DFT results

MnCoPd2 [Pmmm], +2.4% biaxial strain in the (100) plane, other dimensions held
functional: PBEsol
electronic DOS in a window of about ±0.2 eV centered on the Fermi energy: 0.892 states/eV per atom
Fermi velocity averaged over the Fermi surface: 2.969 10⁵ m/s
near-E<sub>F</sub> spin polarization: -65.09 %
maximum spin magnetic moment on a single atom: 3.827 μ_B

CoFeMo<sub>4</sub>B<sub>4</sub> [P4/m], -1% biaxial strain in the (110) plane
functional: r²SCAN+rVV10
electronic DOS in a window of about ±0.2 eV centered on the Fermi energy: 0.492 states/eV per atom
near-E<sub>F</sub> spin polarization: -8.47 %
maximum spin magnetic moment on a single atom: 2.260 μ_B

Sn<sub>8</sub>CuAu [C222]
functional: optB88-vdW
electronic DOS in a window of about ±0.2 eV centered on the Fermi energy: 0.457 states/eV per atom

LaTe<sub>3</sub>, two-dimensional crystal, +1% biaxial strain in its plane
functional: PBEsol
remark: doubtful
electronic DOS in a window of about ±0.2 eV centered on the Fermi energy: 0.267 states/eV per atom

TaTiCSi [R3m], at 6 GPa
functional: LDA
electronic DOS in a window of about ±0.2 eV centered on the Fermi energy: 0.570 states/eV per atom
Fermi velocity averaged over the Fermi surface: 4.459 10⁵ m/s

ordered NbS<sub>0.5</sub>Se<sub>0.5</sub>Te [P3m1]
functional: rev-vdW-DF2
electronic DOS in a window of about ±0.2 eV centered on the Fermi energy: 1.172 states/eV per atom

PbGe [R-3m]
functional: rev-vdW-DF2
electronic DOS in a window of about ±0.2 eV centered on the Fermi energy: 0.463 states/eV per atom
Fermi velocity averaged over the Fermi surface: 9.665 10⁵ m/s

CoFe<sub>7</sub> [Im-3m], +1% biaxial strain in the (001) plane
functional: PBEsol
electronic DOS in a window of about ±0.2 eV centered on the Fermi energy: 0.831 states/eV per atom
near-E<sub>F</sub> spin polarization: 27.16 %
maximum spin magnetic moment on a single atom: 2.351 μ_B
total energy per atom referenced to zero strain: 2.031 meV per atom
average in-plane stress (tensile positive): 3.069 GPa

NiPt<sub>2</sub>CoFe<sub>4</sub> [Cm], -0.75% biaxial strain in the (001) plane
functional: optB88-vdW
electronic DOS in a window of about ±0.2 eV centered on the Fermi energy: 0.881 states/eV per atom
near-E<sub>F</sub> spin polarization: -31.42 %
maximum spin magnetic moment on a single atom: 2.688 μ_B

CoVB<sub>2</sub> [I-4m2]
functional: rev-vdW-DF2
electronic DOS in a window of about ±0.2 eV centered on the Fermi energy: 0.494 states/eV per atom

WN [C2/m]
functional: r2SCAN
electronic DOS in a window of about ±0.2 eV centered on the Fermi energy: 0.199 states/eV per atom
Fermi velocity averaged over the Fermi surface: 5.766 10⁵ m/s

WTiGe [P-62m], at 3 GPa
functional: LDA (VWN)
electronic DOS in a window of about ±0.2 eV centered on the Fermi energy: 0.882 states/eV per atom

WNb<sub>3</sub>TiC<sub>5</sub> [R3m]
functional: PBE
electronic DOS in a window of about ±0.2 eV centered on the Fermi energy: 0.353 states/eV per atom

Ge<sub>2</sub>Ga<sub>2</sub>Se<sub>5</sub> [P-3m1], at 6 GPa
functional: LDA
electronic DOS in a window of about ±0.2 eV centered on the Fermi energy: 0.205 states/eV per atom

NiPd<sub>5</sub>Ge<sub>3</sub> [Amm2]
functional: revTPSS
electronic DOS in a window of about ±0.2 eV centered on the Fermi energy: 0.227 states/eV per atom

Mo<sub>2</sub>NbMg [P2/m]
functional: PBE
electronic DOS in a window of about ±0.2 eV centered on the Fermi energy: 0.722 states/eV per atom
Fermi velocity averaged over the Fermi surface: 4.140 10⁵ m/s

ordered Ta<sub>0.25</sub>Nb<sub>0.75</sub>N [R-3m], at 1.5 GPa
functional: r2SCAN
electronic DOS in a window of about ±0.2 eV centered on the Fermi energy: 0.435 states/eV per atom

HfWSi2 [P4/mmm]
functional: PBEsol
electronic DOS in a window of about ±0.2 eV centered on the Fermi energy: 0.619 states/eV per atom
Fermi velocity averaged over the Fermi surface: 3.876 10⁵ m/s

Li4Mg2PbSn [R-3m], +3% uniaxial strain along [0001], other dimensions held
functional: r2SCAN
electronic DOS in a window of about ±0.2 eV centered on the Fermi energy: 0.211 states/eV per atom
total energy per atom referenced to zero strain: 4.853 meV per atom
σ (uniaxial, tension positive): 2.620 GPa

MoTe<sub>2</sub>, two-dimensional crystal, -1.5% biaxial strain in its plane
functional: PBEsol
electronic DOS in a window of about ±0.2 eV centered on the Fermi energy: 0.270 states/eV per atom
total energy per atom referenced to zero strain: 7.149 meV per atom
average in-plane stress σ<sub>2D</sub> (+ tensile, − compressive): -2.078 N/m

Pd3AuSn2 [P-3m1], +2% uniaxial strain along [1-100], other dimensions held
functional: PBE
electronic DOS in a window of about ±0.2 eV centered on the Fermi energy: 0.355 states/eV per atom

Hf2Ni2Al [P4/mbm], -0.8% biaxial strain in the (001) plane
functional: PBE
electronic DOS in a window of about ±0.2 eV centered on the Fermi energy: 0.702 states/eV per atom
total energy per atom referenced to zero strain: 1.150 meV per atom
average in-plane stress (tensile positive): -1.194 GPa

TaNbP2 [P3m1]
functional: SCAN
remark: doubtful
electronic DOS in a window of about ±0.2 eV centered on the Fermi energy: 0.414 states/eV per atom

OsRu [Cmmm], on the lattice of RuFe
functional: PBE
electronic DOS in a window of about ±0.2 eV centered on the Fermi energy: 1.573 states/eV per atom
Fermi velocity averaged over the Fermi surface: 3.938 10⁵ m/s
maximum spin magnetic moment on a single atom: 0.000 μ_B